tantalum vanadium iridium germanide TaVIr2Ge2 (space group Pm) / r²SCAN+SOC / spin splitting of the valence band: 0.00 meV / k-linear spin-splitting coefficient of the valence band: 0.08 eV Å / conduction band spin-splitting energy: 0.00 meV
SrAtF (space group P4/nmm) / HSE06 / calculated minimum vertical gap between the valence and conduction bands: 4.21 eV / calculated energy gap including spin-orbit interaction: 3.26 eV / calculated direct band gap with SOC: 3.26 eV
Zr6PdAl2 intermetallic (space group P-62m) / r2SCAN / main component V_zz of the EFG tensor at Pd: 19.0 ×10²¹ V/m² / asymmetry parameter of the electric field gradient at Pd: 0.00 / magnitude of the Pd quadrupole coupling constant: 303 MHz / highest ν_NQR(Pd): 90.9 MHz / main component V_zz of the EFG tensor at Al: 3.25 ×10²¹ V/m² / asymmetry parameter of the electric field gradient at Al: 0.00
ordered Rb0.5Li0.5LaO2 (space group Cmcm) / r2SCAN / effective mass of holes in the c direction: 2.5 m_0 / hole effective mass along the a axis: 7.7 m_0 / hole effective mass along [010]: 12 m_0